Q: What does LDA give for In substituting for Sn (site 1 of 7) in Sn7Ge6Si3 (Pm) (1 in 14)?
A: The computed energy of the lowest unoccupied state relative to the highest occupied state is 0.000 eV.